Task: estimate the RPBE result for Mn impurity at the Σ9 (114)[1-10] symmetric tilt grain boundary in body-centered cubic Mo (one impurity atom per 0.84 nm²) (remark: only its sign in r2SCAN was checked against measurements).
Answer: Rice-Wang change in the work of separation per solute atom (negative if embrittling) (solute left where the cleavage finds it) 0.03 eV

Task: estimate the B2GP-PLYP-D3(BJ)//ωB97X-D3(BJ) result for the gas-phase dissociative ionization e⁻ + Fe(CO)3(SMe2) → Fe(CO)3⁺ + Me2S + 2 e⁻ (remark: not checked against measurements; a ground state's spin is unsure; spin-contaminated).
Answer: thermochemical threshold energy at 0 K 8.34 eV

Q: What does r²SCAN-D4//ωB97X-D3(BJ) give for gaseous OsO3F2 (name: difluorotrioxoosmium) (remark: not checked against measurements)?
A: The vertical electron affinity is 3.35 eV and the adiabatic electron affinity is 3.71 eV.

Q: What does PBEsol (partly with r²SCAN force constants) + T-matrix and Boltzmann transport give for the point defect Cl_N in wurtzite aluminium nitride [#186] ([defect] = 1×10²⁰ cm⁻³, q = +2, ignoring scattering from mobile carriers) (remark: the same calculation in r2SCAN missed its lab check on dopants that give free carriers; the defect's scattering is probably a little low)?
A: The lattice thermal conductivity at 300 K (perpendicular to c) is 153 W/(m K) and the lattice thermal conductivity at 300 K (along c) is 144 W/(m K).

Task: estimate the harmonic transition-state theory on RPBE//rev-vdW-DF2 result for the elementary step HCHO* → CH2* + O* on the Si-terminated (011) surface of IrSi (axes b < a < c).
Answer: log10 of the forward rate constant in s⁻¹ (200 °C) 1.1, log10 of the forward rate constant in s⁻¹ (300 °C) 3.2, log10 of the forward rate constant in s⁻¹ (400 °C) 4.8, log10 of the backward rate constant in s⁻¹ (300 °C, per site at unit coverages) 6.6 and log10 of the reaction probability per collision from the gas (300 °C) -4.6

Task: estimate the DFT-r2SCAN result for an unsupported (100) film with a thickness of 1.02 nm, made of scandium trialuminide (Al3Sc) [#221] (5 atomic layers, Al-terminated on both sides, ordered N adlayer of 6 atoms/nm² on the top surface, T = 300 K, transport along [010]) (remark: not checked against measurements).
Answer: ballistic conductance per width 5.74 G₀/nm, ballistic conductance per cross-sectional area 0.436 ×10¹⁵ S/m², ratio to the bulk's ballistic conductance per area 0.750, ratio to the bulk's conductivity (at the same constant relaxation time) 0.547 and ratio to the clean film's ballistic conductance (along the same crystal direction) 0.816

Task: estimate the LAK with a full core hole on r²SCAN geometries result for an O atom (of a hydroxyl; neighbours Zn at 1.98 Å (which has 4 O), In at 2.17 Å (5 O), Zn at 2.33 Å (5 O); H at 0.996 Å; 1.0 Å from the defect) at interstitial H (charge +1; as a hydroxyl; nearest metals Zn at 2.5 Å, In at 2.6 Å, Zn at 2.6 Å, Zn at 2.6 Å and Zn at 2.6 Å) in amorphous indium-zinc oxide (1:3 In:Zn) (spectrum broadened by 1 eV, photon energies calibrated using the experimental ZnO peak) (remark: not checked against measurements; a learned potential made the glass).
Answer: peak cross-section of the O K-edge absorption (1st of 2 peaks) 1.14 Mb and peak cross-section of the O K-edge absorption (2nd of 2 peaks) 1.68 Mb

Q: What does r²SCAN+rVV10 on rev-vdW-DF2 geometries give for an ordered monolayer of the silanetriol C18H40O3Si (O-H* + R-Si(OH)3 → O-Si(OH)2R* + H2O, R = octadecyl) on 4H-SiC(0001), with one OH on each top Si atom (packing density 4.07 molecules/nm², 1 per supercell) (remark: not checked against measurements; on the hexagonally stacked one of this polytype's two terraces; the silanes aren't cross-linked)?
A: The reaction energy per molecule (from the uncoated surface and the gas, negative if favourable) is -1.97 eV.

Q: What does r²SCAN-D4//ωB97X-D3(BJ) give for the gas-phase electron-impact dissociative ionization e + CoF4 → CoF3⁺ + F + 2e (remark: not checked against measurements; a ground state's spin is unsure)?
A: The thermochemical threshold energy at 0 K is 14.95 eV.

Q: What does DFT-r2SCAN give for an O atom (bonded to 1 In, 1 Ga and 2 Zn; 2.59 Å from the defect) at an O vacancy holding one H (charge -1; as H on metal; the missing O was bonded to 1 Ga and 3 Zn; nearest metals Ga at 1.7 Å, Zn at 2.0 Å, Zn at 2.7 Å, Zn at 3.1 Å and Zn at 3.2 Å) in amorphous indium gallium zinc oxide with an atomic ratio of In:Ga:Zn = 1:3:6 (remark: such values missed their lab check; a learned potential made the glass; it may ionize in a larger cell; metals trap two of the electrons, and in HSE06 such forms are almost never as stable as charge +1; the sign means little, as η is near 1)?
A: The quadrupole coupling C_Q of ¹⁷O is -2.80 MHz and the field-gradient asymmetry η is 0.91.

Task: estimate the scalar-relativistic PBE0 result for an isolated pair of neutral K and Xe atoms (lowest electronic state found, relative to the separate atoms) (remark: not checked against measurements).
Answer: interaction energy (0.6 Å apart) 1033.4 eV, interaction energy (0.7 Å apart) 626.4 eV, interaction energy (0.8 Å apart) 407.9 eV, interaction energy (0.9 Å apart) 277.8 eV, interaction energy (1 Å apart) 194.8 eV and interaction energy (1.1 Å apart) 137.6 eV

Q: What does r²SCAN-D4//ωB97X-D3(BJ) give for the gas-phase dissociative ionization e⁻ + Sc(MeCp)3 → Sc(MeCp)2 + MeCp⁺ + 2 e⁻ (remark: not checked against measurements; a ground state's spin is unsure)?
A: The thermochemical threshold energy at 0 K is 10.72 eV.

Q: What does B2GP-PLYP-D3(BJ)//ωB97X-D3(BJ) give for the gas-phase DEA reaction WO2(OH)2 + e⁻ → WO(OH)2⁻ + O (remark: not checked against measurements)?
A: The thermochemical threshold energy at 0 K is 6.33 eV.

Task: estimate the ωB97X-D3(BJ) result for gaseous Te(iPr)2⁻ (doublet, in loosely held pieces, anion of: diisopropyltellurium) (remark: the ion is at best metastable).
Answer: zero-point energy 4.972 eV

Task: estimate the harmonic transition-state theory on rev-vdW-DF2 result for the reaction AlH2(Me-amd)* → AlH2* + Me-amd* on Al-terminated RuAl(100) (Me-amd: N,N'-dimethylacetamidinate) (remark: this method missed its lab check on barriers; the saddle is mainly another motion than the bond's breaking).
Answer: log10 of the forward rate constant in s⁻¹ (200 °C) 7.2, log10 of the forward rate constant in s⁻¹ (300 °C) 8.1, log10 of the forward rate constant in s⁻¹ (400 °C) 8.8, log10 of the backward rate constant in s⁻¹ (300 °C, per site at unit coverages) 7.8 and log10 of the reaction probability per collision from the gas (300 °C) 0.0

Q: What does RPBE on r²SCAN geometries give for Al on N's site in Ta5N6 [P63/mcm] (remark: not checked against measurements)?
A: The solution energy (against bulk Al and N2) is 2.55 eV.

Task: estimate the optB86b-vdW result for a parallel bilayer of WSe2 in AbA BcB stacking (under a vertical pressure of 2 GPa, sites lettered from the bottom, anions in capitals) (remark: not checked against measurements; sensitive to the choice of valence shells).
Answer: interlayer spacing between the facing atomic planes 2.985 Å

Task: estimate the HSE06 ΔSCF on r²SCAN+rVV10 geometries result for a surface Zn atom (bonded to 3 O, and to Cl of the adsorbate; 0.6 Å below the adsorbate-free surface's top heavy atom) beside intact adsorbed ZnCl2 on a-InGaZnO4 (6.9 OH/nm²) (surface coverage 0.86 nm⁻²) (remark: its lab check passed, but had no case like this; one small patch, and a learned potential made the glass; the surface is metastable, as it has a lower form; a bond of the surface opens).
Answer: core-level Zn 2p3/2 binding-energy shift (relative to the substrate's own line) 0.71 eV

Task: estimate the r²SCAN+rVV10 result for an unsupported 6-cation-layer HfO2 (-111) slab cleaved from the monoclinic P21/c phase (2 substitutional Lu (Hf site, central layers) and 1 V_O per 44 Å² supercell, clean slab) (remark: not checked against measurements; the k-mesh can miss a band edge; 4f levels left out).
Answer: ionisation energy (face with the higher vacuum level) 6.85 eV, ionisation energy (face with the lower vacuum level) 6.74 eV, electron affinity (face with the higher vacuum level) 3.12 eV, electron affinity (face with the lower vacuum level) 3.01 eV and calculated band gap (counting any surface states) 3.7 eV

Task: estimate the HSE06-D3//r²SCAN+rVV10 result for H2Se on a Si(100)-(2×1) slab whose dimer atoms each carry one H (adsorbed without dissociation, 0.85/nm²) (remark: not checked against measurements).
Answer: adsorption energy (negative if bound) -0.27 eV

Q: What does DFT-r2SCAN give for bcc W Σ9(114)[1-10] STGB (interstitial C at the boundary) (coverage of 1 C per 0.21 nm² of grain boundary, strained in tension perpendicular to the boundary at 0 K without Poisson contraction, 34-site bicrystal supercell with a smallest lateral dimension of 4.5 Å and boundaries separated by 13 Å) (remark: not checked against measurements; usually a few % past an instability)?
A: The ideal tensile strength (the highest normal stress) is 42.9 GPa.

Q: What does DFT-HSE06 give for Sn-for-O substitution in a freestanding monolayer of SnO (remark: the same atoms are lower as another defect; such values missed their lab check)?
A: The transition level above valence band (+1/0) is 1.34 eV, the transition level below conduction band (+1/0) is 2.65 eV, the transition level relative to the vacuum level (+1/0) is -4.76 eV, the transition level above valence band (0/-1) is 2.42 eV, the transition level below conduction band (0/-1) is 1.57 eV and the transition level relative to the vacuum level (0/-1) is -3.68 eV.

Q: What does CCSD(T)//ωB97X-D3(BJ) give for the polar dissociation of an isolated CHF2OCH3 molecule to CH3OCF2⁺ and H⁻ by electron impact (parent molecule: difluoromethyl methyl ether) (remark: not checked against measurements)?
A: The thermochemical threshold energy at 0 K is 10.91 eV.

Q: What does rev-vdW-DF2 give for CH2C(O)CC(CH)O* → CH2C(O)CCO* + CH* on Ir(211) (remark: this method missed its lab check)?
A: The activation barrier from the adsorbed reactant is 1.33 eV.